DFT results

## MgO in Fm3̄m, Mg-site Zr (ZrMg), most stable configuration of each charge state
DFT-HSE06 results
remark: not checked against measurements
formation energy relative to the unstrained crystal at -1.5% hydrostatic volume strain, charge +2, Fermi energy at the valence band edge: 162 meV
formation energy relative to the unstrained crystal at +1.5% hydrostatic volume strain, charge +2, Fermi energy at the valence band edge: -155 meV
formation energy relative to the unstrained crystal at -2% biaxial strain in the (001) plane, most stable orientation, defect charge +2, Fermi energy at the valence band edge: 411 meV
formation energy relative to the unstrained crystal at +2% biaxial strain in the (001) plane, most stable orientation, defect charge +2, Fermi energy at the valence band edge: -216 meV
E_form(ε = -1%) − E_form(ε = 0), uniaxial σ ∥ [110], q = +2, EF = EV, lowest-energy orientation: 135 meV
E_form(ε = +1%) − E_form(ε = 0), uniaxial σ ∥ [110], q = +2, EF = EV, lowest-energy orientation: 23 meV

## o-HfO₂ in Pca2₁, Hf-site Si complexed with Hf-site Si (SiHf–SiHf), most stable configuration of each charge state
DFT-HSE06 results
remark: not checked against measurements
formation energy relative to the unstrained crystal at -1.5% hydrostatic volume strain, charge -2, Fermi energy at the valence band edge: 206 meV
formation energy relative to the unstrained crystal at +1.5% hydrostatic volume strain, charge -2, Fermi energy at the valence band edge: -208 meV
formation energy at -2% (001) biaxial strain relative to the unstrained crystal, charge state -2, Fermi level at the valence band maximum: 290 meV
formation energy at +2% (001) biaxial strain relative to the unstrained crystal, charge state -2, Fermi level at the valence band maximum: -429 meV
formation energy change ΔE_form at the VBM for defect charge -2 (uniaxial stress ∥ [100], -1% strain): 65 meV
formation energy change ΔE_form at the VBM for defect charge -2 (uniaxial stress ∥ [100], +1% strain): -70 meV

## diamond cubic Si in Fd-3m, interstitial Co, in its lowest form at each charge
DFT-HSE06 results
remark: the spin is unsure; a charge isn't stable at this strain
change in defect formation energy at -1.5% volumetric strain under hydrostatic deformation, charge state 0: 56 meV
change in defect formation energy at -2% biaxial strain in the (001) plane for charge state 0: 88 meV
change in defect formation energy at +2% biaxial strain in the (001) plane for charge state 0: -91 meV
formation energy relative to the unstrained crystal at -1% strain under [110] uniaxial stress, defect charge 0: 22 meV
formation energy relative to the unstrained crystal at +1% strain under [110] uniaxial stress, defect charge 0: -20 meV

## 4H-SiC, Si-site Ag (AgSi), most stable configuration of each charge state
DFT-HSE06 results
remark: not checked against measurements
change in defect formation energy at -1.5% volumetric strain under hydrostatic deformation, charge state 0: 192 meV
change in defect formation energy at +1.5% volumetric strain under hydrostatic deformation, charge state 0: -188 meV
change in defect formation energy at -2% biaxial strain in the (001) plane for charge state 0: 439 meV
change in defect formation energy at +2% biaxial strain in the (001) plane for charge state 0: -460 meV
change in defect formation energy at -1% strain under uniaxial stress along [100] for charge state 0, most favorable orientation: 86 meV
change in defect formation energy at +1% strain under uniaxial stress along [100] for charge state 0, most favorable orientation: -93 meV

## wurtzite GaN in P6₃mc, interstitial W (Wᵢ), most stable configuration of each charge state
DFT-HSE06 results
remark: not checked against measurements
formation energy relative to the unstrained crystal at -1.5% hydrostatic volume strain, charge +3, Fermi energy at the valence band edge: 396 meV
formation energy relative to the unstrained crystal at +1.5% hydrostatic volume strain, charge +3, Fermi energy at the valence band edge: -403 meV
formation energy at +2% (001) biaxial strain relative to the unstrained crystal, charge state +3, Fermi level at the valence band maximum: -574 meV
E_form(ε = -1%) − E_form(ε = 0), uniaxial σ ∥ [100], q = +3, EF = EV, lowest-energy orientation: 270 meV
E_form(ε = +1%) − E_form(ε = 0), uniaxial σ ∥ [100], q = +3, EF = EV, lowest-energy orientation: -84 meV

## monoclinic ZrO₂ in P2₁/c, Zr-site Be (BeZr), most stable configuration of each charge state
DFT-HSE06 results
remark: not checked against measurements
formation energy relative to the unstrained crystal at -1.5% hydrostatic volume strain, charge -2, Fermi energy at the valence band edge: 80 meV
formation energy relative to the unstrained crystal at +1.5% hydrostatic volume strain, charge -2, Fermi energy at the valence band edge: -43 meV
formation energy at -2% (001) biaxial strain relative to the unstrained crystal, charge state -2, Fermi level at the valence band maximum: 206 meV
formation energy at +2% (001) biaxial strain relative to the unstrained crystal, charge state -2, Fermi level at the valence band maximum: -179 meV
formation energy change ΔE_form at the VBM for defect charge -2 (uniaxial stress ∥ [100], -1% strain): 104 meV
formation energy change ΔE_form at the VBM for defect charge -2 (uniaxial stress ∥ [100], +1% strain): -103 meV

## alpha-Al2O3 in R-3c, vacancy of Al next to a vacancy of O, in its lowest form at each charge
DFT-HSE06 results
remark: the supercell may bias an open shell's anisotropy; not checked against measurements
formation energy relative to the unstrained crystal at -1.5% hydrostatic volume strain, charge +1, Fermi energy at the valence band edge: 106 meV
formation energy relative to the unstrained crystal at +1.5% hydrostatic volume strain, charge +1, Fermi energy at the valence band edge: -122 meV
formation energy at -2% (001) biaxial strain relative to the unstrained crystal, charge state +1, Fermi level at the valence band maximum: 178 meV
formation energy at +2% (001) biaxial strain relative to the unstrained crystal, charge state +1, Fermi level at the valence band maximum: -135 meV
E_form(ε = -1%) − E_form(ε = 0), uniaxial σ ∥ [100], q = +1, EF = EV, lowest-energy orientation: 12 meV
E_form(ε = +1%) − E_form(ε = 0), uniaxial σ ∥ [100], q = +1, EF = EV, lowest-energy orientation: -51 meV